Computed values

Ni(C2H4)Cl adsorbed on Al-terminated Ni2Al3(10-11) by rev-vdW-DF2 (remark: a bond is so stretched that an adsorbate may be little more than its pieces) → minimum bond length from adsorbed-species nickel to surface aluminum 2.30 Å, minimum bond length from adsorbed-species carbon to surface aluminum 2.05 Å, minimum bond length from adsorbed-species chlorine to surface aluminum 2.33 Å, largest C-H bond length inside the adsorbate 1.12 Å, C–C bond length in the adsorbate 1.55 Å, d(Ni–Cl) in the adsorbate 2.33 Å
adsorbed Ni(PF₃) on Al-terminated NiAl(100) by rev-vdW-DF2 → minimum bond length from adsorbed-species nickel to surface aluminum 2.31 Å, shortest bond from adsorbate Ni to surface Ni 2.57 Å, d(Ni–P) in the adsorbate 2.04 Å, largest F-P bond length inside the adsorbate 1.59 Å